Calculated properties

Task: estimate the DFT (r2SCAN) result for monoclinic Lu₄SO₇ (Cm) (remark: doubtful).
Answer: harmonic mean of the directional hole effective masses 2.540 m0

Task: estimate the DFT (r2SCAN) result for Mg replacing Ca (site 1 of 2) in monoclinic Ca₂Al₃Si₄ (P2₁) (1-in-8 replacement).
Answer: ΔE_sub 1.50 eV

Task: estimate the hybrid DFT (HSE06) result for Cu replacing In in corundum-type indium sulphide (1-in-12 replacement).
Answer: ΔE_sub 2.89 eV

Task: estimate the DFT (PBEsol) result for Bi substituting for Hf in HfZrO4 (I41md) (1 in 4).
Answer: cell spin magnetic moment 1 Bohr magnetons and highest spin magnetic moment among all atomic sites 0.143 Bohr magnetons